## CaY2SnC (P4/mmm)
r²SCAN results
wavelength at the reflectance minimum: 470 nm
reflectivity at the dip: 39 %

## YRuSi2 (P21/m)
r²SCAN results
absorptive part ε2 of the interband dielectric function averaged from 800 to 2500 nm: 21

## orthorhombic Ni2CoSe2 (Ibam)
r²SCAN results
unsigned quadrupole coupling constant (QCC) of Co: 21.0 MHz
highest ν_NQR(Co): 4.47 MHz
Vzz(Se): 4.48 ×10²¹ V/m²
EFG asymmetry parameter η at the Se site: 0.32

## tetragonal NiPdSb (P4/nmm)
r²SCAN results
⟨V_Bader⟩(Ni): 11.4 Å3
⟨V_Bader⟩(Pd): 17.9 Å3
⟨V_Bader⟩(Sb): 19.5 Å3

## Na2SiO3 (Cmc21)
r²SCAN results
C11: 131 GPa
C12: 52.1 GPa
C13: 32.8 GPa
C22: 112 GPa
C23: 39.9 GPa
C33: 127 GPa

## tetragonal Hf2CrB2 (P4/mbm)
r²SCAN results
computed SOC-corrected band gap: 0.00 eV

## monoclinic UOIBr2 (C2/m)
r2SCAN+rVV10 results
m*_DOS (electrons): 19 m0
effective conduction band density of states (300 K): 2.2e+21 cm^-3
separation between the lowest conduction band and the next one of the same spin: 0.10 eV
mh*: 1.4 m0
mdh*: 5.0 m0
VB effective density of states at 300 K: 2.8e+20 cm^-3

## triclinic Ba5Pu2O12 (P-1)
r2SCAN shifted to the HSE06 gap results
direct optical absorption onset E_onset at 1 μm⁻¹: 3.42 eV
computed optical absorption onset relative to Eg: 0.05 eV
direct optical absorption onset E_onset at 10 μm⁻¹: 3.53 eV
direct absorption coefficient at 589 nm: 0.00 per μm
photovoltaic efficiency limit of a 0.5 μm film from direct optical transitions: 1.5 %

## Ba7Ru4O15Cl2 (R-3m)
r²SCAN results
imaginary part of the interband dielectric function at 0.5 eV: 0.51
imaginary part of the interband dielectric function at 0.75 eV: 0.69
imaginary part of the interband dielectric function at 1 eV: 1.6
imaginary part of the interband dielectric function at 1.25 eV: 2.6
imaginary part of the interband dielectric function at 1.5 eV: 3.5
imaginary part of the interband dielectric function at 2 eV: 0.42

## monoclinic SnI2O6F2 (P21)
r2SCAN+rVV10 results
C11: 100 GPa
C12: 19.6 GPa
C13: 31.0 GPa
C22: 58.2 GPa
C23: 23.0 GPa
C33: 83.7 GPa

## orthorhombic Ti2Zn3Ga (Pmm2)
r²SCAN results
perceptual lightness L*: 72
redness (a*): 2
yellowness (b*): 5
CIE 1976 a,b chroma: 6

## orthorhombic SrTe2F11 (Ibam)
r²SCAN results
CBM effective mass: 19.00 m0

## tetragonal PmTeCl (P4/nmm)
r2SCAN+rVV10 results
CBM effective mass: 0.38 m0

## tetragonal ThMo2Si2C (P4/mmm)
r²SCAN results
density of states at the Fermi level: 0.41 per eV per atom

## AgTi4S8 (F-43m)
r²SCAN results
⟨q_Bader⟩(Ag): 0.50 e
⟨q_Bader⟩(Ti): 1.85 e
⟨q_Bader⟩(S): -0.99 e

## triclinic C15H12AgN3O3S (P-1)
r2SCAN+rVV10 results
CBM effective mass: 7.80 m0